Simulation summary

Calculations on titanium on the hafnium site in hafnium oxide (No. 29) (charge +2, spin 1, about C1 symmetry, nucleus: Hf with 7 O at 2.02 to 2.28 Å, 2.28 Å from the atom with the most spin) with r2SCAN on HSE06 geometries (remark: hardly checked against measurements for such a metal; a lower, rearranged state exists; the electron may be partly the host's own; the isotropic part lacks core polarization) yield an A_iso(¹⁷⁷Hf) of -6.99 MHz and a ¹⁷⁷Hf anisotropic hyperfine parameter b (A∥ = a + 2b) of -0.29 MHz.